{"formula": "asymmetric CSL grain boundary in bcc Mo (Σ = 27, 35.4°, (1 -4 1)/(-11 -4 5)) with an O interstitial", "case": "site ranked 2 of 87 by stability with a machine-learned interatomic potential (1 = most stable), 0.79 solute atoms/nm²", "xc": "RPBE", "remark": "not checked against measurements; the solute changed the boundary's structure", "ΔE_seg (reference: solute at its most stable site in bulk Mo, negative = favourable) [eV]": -2.34}